ReRuOs (Ama2) by LDA -> reflectance at 58.4 nm by TDDFT 41.5 %, reflectance at 30.4 nm by TDDFT 0.64 %, depth of absorption at 58.4 nm by TDDFT 3.7 nm, depth of absorption at 30.4 nm by TDDFT 24.6 nm
Ni3Sb (Pm-3m) by r²SCAN -> energy above competing phases 40 meV/atom, states at Fermi level 0.83 per eV per atom
hexagonal FePdP (P-62m) by r²SCAN -> formation energy -0.39 eV/atom
cubic Hf3NbN4 (Pm-3m) by r²SCAN -> density 12.50 g/cm³, energy above competing phases 81 meV/atom, cohesive energy 7.32 eV/atom, states at Fermi level 0.36 per eV per atom
monoclinic Tl2Ag2Mo9Se11 (C2/c) by HSE -> formation energy -0.57 eV/atom
Bi2ZrTiO7 (P41) by HSEsol -> formation energy -2.41 eV/atom
monoclinic Ag2NiGa2Te5 (Cm) by HSE (remark: the magnetic order is undecided) -> magnetic moment 0.16 μB/atom
cubic V6IrSi (Pm-3), spin-orbit: if heavy by Eliashberg theory (on r2SCAN's linear response, with PBEsol's spin-orbit correction) -> superconducting temperature by isotropic Eliashberg theory 12.2 K, superconducting temperature by anisotropic Eliashberg theory in r2SCAN, with any correction for spin-orbit coupling 14.1 K, electron-phonon coupling λ 0.85, logarithmic mean energy of the phonons that couple in r2SCAN, with any correction for spin-orbit coupling 25.0 meV, Sommerfeld coefficient γ in r2SCAN, with any correction for spin-orbit coupling 41.23 mJ/(mol K²), London penetration depth without defects in r2SCAN, with any correction for spin-orbit coupling 93 nm
LaInN2 (R-3m) by r²SCAN -> bulk modulus 146 GPa
monoclinic Cs2Hf6O13 (C2/m), temperature: 300 by r²SCAN -> lattice thermal conductivity along c at 300 K by the Boltzmann equation in r2SCAN 4.12 W/(m K)
LaNdO2Te (I4mm), temperature: 300 by r²SCAN -> lattice thermal conductivity along c at 300 K by the Boltzmann equation in r2SCAN 3.75 W/(m K), rise in the lattice thermal conductivity in r2SCAN at 300 K with one isotope of each element 2.3 %
Ca2YC6 (C2/m) by r²SCAN -> least plasma energy over polarisations 0.97 eV, ratio of the second-greatest to the greatest of the three principal plasma energies 0.79, share of sunlight that a flat surface absorbs 56 %, transmittance of daylight through a film 10 nm thick 92 %, plasmonic quality −ε1/ε2 at 633 nm 0.72, reflectance at 633 nm 35 %